{"compound": "a free-standing (111) film of 5 cation layers cut from polar orthorhombic (Pca21) ZrO2", "system": "polar axis c, with 6 H2O taken up on each face per 46 Å² cell", "method": "r²SCAN+rVV10", "remark": "not checked against measurements; some molecules are loosely bound and turn easily; sensitive to the arrangement of H; the k-mesh can miss a band edge", "ionisation energy of the positively polarised face [eV]": 4.48, "ionization energy of the negative polar surface [eV]": 7.22, "electron affinity of the positive polar surface [eV]": 1.22, "electron affinity E_vac − EC on the side with negative bound polarization charge [eV]": 3.97, "theoretical band gap (counting any surface states) [eV]": 3.25}
{"compound": "isolated slab with 8 metal-atom layers built from bulk P21/c HfO2 in the (011) orientation", "system": "with 1 × (O added as a peroxide) on each face per 37 Å² cell", "method": "HSE06 on r²SCAN+rVV10 geometries", "remark": "not checked against measurements; the k-mesh can miss a band edge", "mean ionization potential (IP) of the top and bottom surfaces [eV]": 8.02, "electron affinity averaged over both surfaces [eV]": 2.63, "theoretical band gap (counting any surface states) [eV]": 5.39}
{"compound": "free-standing (010) slab of nonpolar orthorhombic (Pbcn) Hf0.5Zr0.5O2 with 6 cation layers", "system": "indexed on a 4.9 × 5.7 × 5.2 Å cell, Hf and Zr in alternate planes, bare", "method": "one-shot HSE06 on r²SCAN+rVV10 orbitals and geometries", "remark": "this method missed its lab check; the k-mesh can miss a band edge", "ionization energy from the bulk VBM at the surface with the higher vacuum level [eV]": 8.79, "IP (bulk VBM, lower-vacuum-level side) [eV]": 8.46}